crystal & system & method & remark & result \\
\hline
the reaction cyclo[C(CH2CH3)(O)CHCHCHCHCH]* → cyclo[C(CH2CH3)(O)CCHCHCHCH]* + H* on Mo(321) & - & r²SCAN+rVV10//rev-vdW-DF2 & the same calculation in rev-vdW-DF2 missed its lab check & activation barrier from the adsorbed reactant 0.94 eV \\
reaction Ru(C6H6)(chd)* → Ru(cyclo[CH2CHCHCHCHCH])(C6H6)* + H* on Ru(0001) & chd: 1,3-cyclohexadiene & optB88-vdW//rev-vdW-DF2 & the same calculation in rev-vdW-DF2 missed its lab check & activation barrier from the adsorbed reactant 1.15 eV; energy of the transition state relative to the gas-phase reactant -0.51 eV \\